DFT results

With r²SCAN, we obtain for HfPN3 in C2/c a splitting of the top two valence bands of 0.13 eV.
With r²SCAN, we obtain for hexagonal S$_{2}$ScTl in #194 a splitting of the top two valence bands of 0.83 eV.
With r²SCAN, we obtain for monoclinic Ag$_{3}$AsSe$_{3}$ in #15 a splitting of the top two valence bands of 0.00 eV.
With r²SCAN, we obtain for monoclinic K$_{2}$NHS$_{2}$O$_{6}$ (dipotassium imidodisulfonate) in #15 a splitting of the top two valence bands of 0.00 eV.
Calculations on hexagonal RbSbZn in #187 with r2SCAN+rVV10 yield a splitting of the top two valence bands of 0.00 eV.
Calculations on triclinic As$_{2}$SSe$_{2}$ in #2 with r2SCAN+rVV10 yield a splitting of the top two valence bands of 0.01 eV.
Calculations on Cd2(SeO3)F2 in Pnma with r²SCAN yield a splitting of the top two valence bands of 0.00 eV.
With r2SCAN+rVV10, we obtain for monoclinic ordered CdSnAs$_{0.5}$P$_{1.5}$ in #5 a splitting of the top two valence bands of 0.05 eV.
Calculations on C20H18CdN8O10 in P-1 with r2SCAN+rVV10 yield a splitting of the top two valence bands of 0.11 eV.
With r²SCAN, we obtain for orthorhombic CaCsF$_{6}$Sc in #74 a splitting of the top two valence bands of 0.00 eV.
With r²SCAN, we obtain for Mg2B24C in P-4n2 a splitting of the top two valence bands of 0.00 eV.
With r2SCAN+rVV10, we obtain for C8H16N2O6Zn in P21/c a splitting of the top two valence bands of 0.00 eV.
With r²SCAN, we obtain for monoclinic AlOF (aluminum fluoride oxide) in #14 a splitting of the top two valence bands of 0.23 eV.
With r²SCAN, we obtain for glaserite-type K$_{1.5}$Na$_{0.5}$MoO$_{4}$ in #164 a splitting of the top two valence bands of 0.00 eV.
Calculations on monoclinic AcInLaN$_{3}$ in #11 with r²SCAN yield a splitting of the top two valence bands of 0.11 eV.
With r2SCAN+rVV10, we obtain for tetragonal I$_{6}$PoRb$_{2}$ in #87 a splitting of the top two valence bands of 0.01 eV.